Simulation summary

[rVV10] C4Cl4S3 (space group P-1), external pressure of 1.5 GPa: theoretical smallest direct gap = 1.480 eV